{"compound": "Ru(0001)-p(2×2)-O (θ = 1/4, hcp sites)", "system": "surface Ru atom (bonded to O and 9 Ru, and to C of the adsorbate; 1.1 Å below the adsorbate-free surface's top heavy atom) beside intact adsorbed hexafluoroacetylacetone (enol), coverage 0.99 per nm²", "method": "PBEsol ΔSCF on r²SCAN+rVV10 geometries", "remark": "its lab check passed, but had no case like this", "Ru 3d5/2 XPS peak position on a Fermi-referenced binding-energy scale calibrated with one measured line [eV]": 280.04, "ruthenium 3d5/2 core-electron binding energy shift (ΔCEBE) from the same level in the substrate [eV]": 0.05}